First-principles data

underdense amorphous InGaZnO4 of density 5.53 g/cm³, O atom (bonded to 1 Ga and 2 Zn; to 2 Ga and 2 Zn without the defect; 3.28 Å from the defect) at interstitial H (charge +1; as a hydroxyl; nearest metals Zn at 2.5 Å, Zn at 2.5 Å, In at 2.8 Å, Zn at 3.4 Å and In at 3.5 Å) | r2SCAN (remark: not checked against measurements; a learned potential made the glass; without the cell's charged background, about 0.2 eV higher per unit of positive charge; with the core hole its sign may differ) | initial-state O 1s binding-energy shift (relative to its element's mean in the defect-free film) -0.07 eV | initial-state O 1s binding-energy shift (relative to the same atom without the defect) 0.08 eV